Simulation summary

Compound  Case  Method  Remark  Zinc 2p3/2 core-electron binding energy shift (ΔCEBE) from the same level in the substrate [eV]  Initial-state Zn 2p3/2 chemical shift referenced to the substrate signal [eV]  Final-state term of ΔEB(Zn 2p3/2) relative to the substrate peak [eV]
fluorinated wurtzite ZnO(10-10), with 11.9 F per nm²  surface Zn atom (bonded to O and 2 F, and to Cl of the adsorbate; 0.1 Å below the adsorbate-free surface's top heavy atom) beside reacted TaCl5 (split into Cl4Ta (on F, O and Zn) and Cl (on Zn)), coverage 0.75 per nm²  r2SCAN ΔSCF on r2SCAN+rVV10 geometries  its lab check passed, but had no case like this; the surface is metastable, as it has a lower form; other products may be lower  1.18  0.59  0.59